With DFT (r2SCAN), we obtain for Cl6 In1 Na3 (R-3) an atomic volume of 25.2 Å^3/atom.

Calculations on Pd6BiTe2 (I4mm) with HSE12 yield an average DOS within approximately ±0.2 eV of the Fermi level of 0.297 states/eV per atom.

Calculations on ScNiCr2O6 (R3) with DFT (PBEsol) (remark: not the ground state) yield a net magnetic moment μ of 0.70 μ_B/atom.

With DFT (r2SCAN), we obtain for Cu4 Ge1 Hf3 Si1 (P-6) a formation enthalpy of -0.50 eV/atom.

With DFT (r2SCAN), we obtain for Rh6 W7 (R-3m) a formation enthalpy of 0.06 eV/atom.

With rVV10, we obtain for CS2 (carbon disulfide) (Pbcn) (under 1.5 GPa) a calculated smallest direct gap of 2.403 eV.

Calculations on Co2 Mg2 Pb1 (P4/mbm) with DFT (r2SCAN) (remark: doubtful) yield a formation enthalpy of 0.21 eV/atom.

Calculations on CrRu2MgZn (Pmmn) with BEEF-vdW yield an average DOS within approximately ±0.4 eV of the Fermi level of 0.792 states/eV per atom.

With rev-vdW-DF2, we obtain for CoIr4Fe3 (I4/mmm) a calculated E_g of 0.00 eV.

Calculations on Au4 In3 Sb2 Sn3 (R3m) with hybrid DFT (HSE06) yield a formation enthalpy of -0.09 eV/atom.

With hybrid DFT (HSE06), we obtain for Cd4AsSe2I (Ama2) a crystal density of 5.351 g cm⁻³, an average nearest-neighbor distance of 2.652 Å, an a-axis length of 8.959 Å, a unit-cell parameter b of 8.922 Å and a c of 12.57 Å.

Calculations on Cd1 Pb1 Sn1 Te3 (P3m1) with DFT (r2SCAN) yield an atomic volume of 31.7 Å^3/atom.

Calculations on ordered HgGeP0.5As1.5 (C2) with DFT (r2SCAN) yield an atomic volume of 24.7 Å^3/atom.

With DFT (r2SCAN), we obtain for ordered Cd0.6Zn0.4Te0.8Se0.2 (Cm) a CBM effective mass of 0.10 m_e.

With LAK, we obtain for Hf1 Ir1 Mn1 Rh1 (F-43m) a net magnetic moment μ of 1.25 μ_B/atom.

With DFT (PBEsol), we obtain for Cu1 Ge1 In1 S4 (I-4) a bulk elastic modulus of 41 GPa.